clean Ru(0001), reaction [C8H18O3P]H* + HfCp(NMe2)3 → [C8H18O3P]Hf(C5H5)(NMe2)2* + HNMe2 (HfCp(NMe2)3 = (cyclopentadienyl)tris(dimethylamido)hafnium) at a full inhibitor layer of octylphosphonic acid (bound by OctPO3H2 → PC8H18O3* + ½ H2; 5.7 per nm²), 1.57 nm² cell by rev-vdW-DF2//r²SCAN+rVV10 (remark: not checked against measurements; a lower path may exist; a structure isn't fully relaxed; an inhibitor lifts off the surface, over an unknown barrier; from a constrained structure, not a true saddle) => TS energy relative to separated reactants 11.49 eV, barrier height measured from the adsorbed state 11.92 eV
methylated amorphous SiO2 (a model of SiOCH), with 2.8 Si-CH3 and 1.4 OH per nm², reaction O-[C3H9Si]* + SiH(NMe2)3 → O-SiH(NMe2)2* + [C3H9Si]NMe2 (SiH(NMe2)3 = tris(dimethylamino)silane) at a full inhibitor layer of (dimethylamino)trimethylsilane (bound by SiMe3(NMe2) + H* → SiC3H9* + C2H7N; 0.7 per nm²), 1.45 nm² cell by r²SCAN+rVV10 (remark: not checked against measurements; one patch of a glass that a learned potential made; the slab may have a lower form) => energy of the adsorbed products relative to the separated reactants -0.41 eV, reaction energy from the separated reactants to the separated products -0.10 eV
clean W(110), tris(cyclopentadienyl)lanthanum adsorbed on a full inhibitor layer of butanethiol (bound by BuSH → C4H9S* + ½ H2; 6.1 per nm²), 1.48 nm² cell by r²SCAN+rVV10 => nearest-neighbour distance from the molecule's La to inhibitor H 2.81 angstrom, precursor La height above the top non-hydrogen atom of the undisturbed layer 3.4 angstrom, adsorbate net charge from Bader analysis 0.00 e
clean Cu(111), reaction [C3H2N2]H* + HfCl4 → [C3H2N2]HfCl3* + HCl at a full inhibitor layer of imidazole (bound by imidazole → C3H3N2* + ½ H2; 6.1 per nm²), 1.48 nm² cell, gas at 10 Pa by transition-state theory on r²SCAN+rVV10 (remark: not checked against measurements; with estimated vibrations) => kB T² d ln k/dT for the reaction from the adsorbed state at 250 °C 2.22 eV, log₁₀ of the Arrhenius prefactor for the surface reaction starting from the adsorbed state, in s⁻¹, at 250 °C 12.7, log10 of the rate constant from the adsorbed state in s⁻¹ at 250 °C -8.7, lg of the reactive collision probability at the surface at 250 °C -21.8
pristine amorphous HfO2, tetrakis(dimethylamido)hafnium adsorbed on a full inhibitor layer of (dimethylamino)trimethylsilane (bound by SiMe3(NMe2) → SiC3H9* + C2H6N*; 0.8 per nm²), 1.19 nm² cell by transition-state theory on r²SCAN+rVV10 (remark: not checked against measurements; one patch of a glass that a learned potential made; with estimated vibrations) => activation energy of non-dissociative desorption at 250 °C (Arrhenius) 1.97 eV, log10 of the pre-exponential for desorption of the adsorbed molecule without reaction, in s⁻¹, at 250 °C 25.7, log10 of the molecular desorption rate constant in s⁻¹ at 150 °C 2.2, log10 of the molecular desorption rate constant in s⁻¹ at 250 °C 6.7, log10 of the molecular desorption rate constant in s⁻¹ at 350 °C 9.8
bare TiN(100) surface, reaction C12H28NSi* → CH3* + C11H25NSi* at a full inhibitor layer of (dimethylamino)dimethyl(octyl)silane (bound by SiMe2(nOct)(NMe2) → SiC12H28N* + ½ H2; 1.1 per nm²), 1.78 nm² cell by optB88-vdW//r²SCAN+rVV10 (remark: r2SCAN+rVV10 missed its lab check on layers' densities and losses; the products may lie far above their lowest places) => energy change of reaction, with the products still adsorbed 1.86 eV
distorted cubic TaN(100), bare, reaction Ru(dmbd)(CO)3 → Ru(dmbd)(CO)2* + CO* (Ru(dmbd)(CO)3 = tricarbonyl(2,3-dimethylbutadiene)ruthenium), 1.54 nm² cell by rev-vdW-DF2//r²SCAN+rVV10 (remark: r2SCAN+rVV10 missed its lab check on barriers; a lower path may exist; a structure isn't fully relaxed; an unconfirmed saddle; includes a rearrangement of the surface; its electronic state is in doubt; the adsorbed molecule has a nearly broken bond; the ideal slab's distortion is peculiar to this cell) => barrier height measured from the adsorbed state 0.66 eV
a-Al2O3 with 7.2 F/nm², bis(cyclopentadienyl)ruthenium adsorbed, 1.11 nm² cell by rev-vdW-DF2//r²SCAN+rVV10 (remark: not checked against measurements; one patch of a glass that a learned potential made; the slab has a lower form) => molecular adsorption energy (negative if bound) -0.90 eV
bare Mo(110), reaction [C4H7O]* + MoF6 → F* + [C4H7O]MoF5* at a full inhibitor layer of butanal (bound by butanal → C4H7O* + ½ H2; 5.9 per nm²), less one molecule per cell,, 1.54 nm² cell by r²SCAN+rVV10 (remark: not checked against measurements; from a constrained structure, not a true saddle; the adsorbed precursor is ionized, so this holds only at about one per cell) => barrier height measured from the adsorbed state 0.48 eV
hydroxylated rutile SnO2(110), with 4.7 terminal OH and 4.7 bridging OH per nm², reaction O-[C3H9Si]* + Ru(EtCp)2 → O-Ru(EtCp)* + [C3H9Si]EtCp (Ru(EtCp)2 = bis(ethylcyclopentadienyl)ruthenium) at a full inhibitor layer of (dimethylamino)trimethylsilane (bound by SiMe3(NMe2) + H* → SiC3H9* + C2H7N; 2.3 per nm²), 1.29 nm² cell, gas at 10 Pa by transition-state theory on rev-vdW-DF2//r²SCAN+rVV10 (remark: not checked against measurements; from a constrained structure, not a true saddle; sensitive to the slab's thickness; the final products' energy is unknown; with estimated vibrations) => lg(r_net / s⁻¹) per site, competing pathways excluded, T = 150 °C -62.5, lg(r_net / s⁻¹) per site, competing pathways excluded, T = 250 °C -50.6, lg(r_net / s⁻¹) per site, competing pathways excluded, T = 350 °C -42.5
Si0.5Ge0.5(100) carrying OH on the Si and H on the Ge of each dimer, alternately on either side of the row, reaction O-H* + Ru(EtCp)2 → O-Ru(EtCp)* + EtCpH (Ru(EtCp)2 = bis(ethylcyclopentadienyl)ruthenium), 1.22 nm² cell by HSE06-D3(BJ)//r²SCAN+rVV10 (remark: not checked against measurements; one random arrangement of the alloy) => energy of the adsorbed products relative to the separated reactants 0.48 eV, reaction energy from the separated reactants to the separated products 2.07 eV, net reaction energy with reactants and products at infinite separation and the surface annealed 1.53 eV, gaseous product desorption energy 1.60 eV
disordered RuO2 layer on Ru(0001), with 3.8 OH per nm² (a model of ruthenium's native oxide), reaction O-H* + Hf(NEtMe)4 → O-Hf(NEtMe)3* + HNEtMe (Hf(NEtMe)4 = tetrakis(ethylmethylamido)hafnium), 1.57 nm² cell by r²SCAN+rVV10 (remark: not checked against measurements; one patch of a glass that a learned potential made) => reaction energy from the separated reactants to the separated products -1.68 eV, net reaction energy with reactants and products at infinite separation and the surface annealed -2.19 eV
native cobalt oxide, modelled as wurtzite CoO(0001) with 5.7 bridging OH/nm², inhibitor layer of trimethoxy(propyl)silane (bound by Si(nPr)(OMe)3 + H* → SiC5H13O2* + CH4O), 1.40 nm² cell by optB88-vdW//r²SCAN+rVV10 (remark: r2SCAN+rVV10 missed its lab check on layers' densities and losses; this method nearly closes the oxide's gap) => ΔE per molecule added, θ = 0 → 0.7 nm⁻² -1.00 eV
Ge(100) (2×1) reconstructed surface with every dimer atom capped by one H, reaction Ge-H* + Hf(NMe2)4 → Ge-Hf(NMe2)3* + HNMe2 (Hf(NMe2)4 = tetrakis(dimethylamido)hafnium), 1.28 nm² cell, gas at 10 Pa by transition-state theory on r²SCAN+rVV10 (remark: this method missed its lab check on sticking probabilities) => kB T² d ln k/dT for the reaction from the adsorbed state at 250 °C 0.28 eV, log₁₀ of the Arrhenius prefactor for the surface reaction starting from the adsorbed state, in s⁻¹, at 250 °C 12.6, log10 of the rate constant from the adsorbed state in s⁻¹ at 250 °C 9.9, log10 of the rate constant of the reverse reaction in s⁻¹ at 250 °C 11.0, lg of the reactive collision probability at the surface at 250 °C -3.3
hydroxylated m-ZrO2(-111) slab carrying 4.5 bridging OH per nm², reaction Ru(acac)3 → RuC15H21O6* (in which its C bonds to the surface's O; Ru(acac)3 = tris(acetylacetonato)ruthenium), 1.33 nm² cell by HSE06-D3(BJ)//r²SCAN+rVV10 (remark: not checked against measurements) => energy of the adsorbed products relative to the separated reactants -1.95 eV
amorphous MoO3 with 4.1 OH per nm² (a model of molybdenum's native oxide), reaction [C5H4N]H* + MoO2Cl2 → [C5H4N]MoO2Cl* + HCl at a full inhibitor layer of pyridine (bound by pyridine → C5H4N* + H*; 2.0 per nm²), 1.46 nm² cell, gas at 10 Pa by transition-state theory on optB88-vdW//r²SCAN+rVV10 (remark: not checked against measurements; a structure isn't fully relaxed; from a constrained structure, not a true saddle; its electronic state is in doubt; one patch of a glass that a learned potential made; with estimated vibrations) => lg(r_net / s⁻¹) per site, competing pathways excluded, T = 250 °C 0.4, lg(r_net / s⁻¹) per site, competing pathways excluded, T = 400 °C 2.8, lg(r_net / s⁻¹) per site, competing pathways excluded, T = 550 °C 2.4
amorphous Si2N2O substrate exposing 1.7 NH2, 3.4 OH and 3.4 NH sites per square nanometer, reaction O-H* + Hf(OtBu)4 → O-Hf(OtBu)3* + tBuOH (Hf(OtBu)4 = tetrakis(tert-butoxo)hafnium), 1.18 nm² cell, gas at 10 Pa by transition-state theory on r²SCAN+rVV10 (remark: this method missed its lab check on sticking probabilities; a lower, reacted state exists; crowded by its periodic images; its edge-sharing tetrahedra may be unusually reactive; one patch of a glass that a learned potential made; the slab has a lower form) => kB T² d ln k/dT for the reaction from the adsorbed state at 250 °C 0.27 eV, log₁₀ of the Arrhenius prefactor for the surface reaction starting from the adsorbed state, in s⁻¹, at 250 °C 12.7, log10 of the rate constant from the adsorbed state in s⁻¹ at 250 °C 10.1, log10 of the rate constant of the reverse reaction in s⁻¹ at 250 °C 11.5, lg of the reactive collision probability at the surface at 250 °C -0.7
H-terminated Si(110) (one H per top-layer Si atom), HfCl4 adsorbed, 1.25 nm² cell by r²SCAN+rVV10 => minimum Hf(molecule)–H(surface) distance 3.06 angstrom
amorphous WO3 with 4.1 OH per nm² (a model of tungsten's native oxide), MoO2Cl2 adsorbed on a full inhibitor layer of trimethoxy(propyl)silane (bound by Si(nPr)(OMe)3 + H* → SiC5H13O2* + CH4O; 2.0 per nm²), 1.46 nm² cell by transition-state theory on r²SCAN+rVV10 (remark: not checked against measurements; one patch of a glass that a learned potential made; with estimated vibrations) => activation energy of non-dissociative desorption at 400 °C (Arrhenius) 0.68 eV, log10 of the pre-exponential for desorption of the adsorbed molecule without reaction, in s⁻¹, at 400 °C 17.9, log10 of the molecular desorption rate constant in s⁻¹ at 250 °C 11.2, log10 of the molecular desorption rate constant in s⁻¹ at 400 °C 12.7
(0001)-oriented β-Si3N4 surface functionalized with chlorine at 6.0 atoms/nm² and NH at 6.0 groups/nm², tetrakis(dimethylamido)hafnium adsorbed, 1.50 nm² cell by ωB97M-V//r²SCAN+rVV10 (remark: not checked against measurements) => molecular adsorption energy (negative if bound) -0.69 eV